DFT results

Within rev-vdW-DF2, Ru(CO)₅ on the CH₃-modified RuAl(100) slab (aluminum termination, initial CH₃ surface density 6.2 per nm²) (A = 1.61 nm²) (remark: this method missed its lab check on clean surfaces) is found to have an adsorption energy, with more negative values meaning stronger binding of -0.80 eV and a ΔΔE_ads vs. clean surface (positive = weaker binding) of 1.38 eV.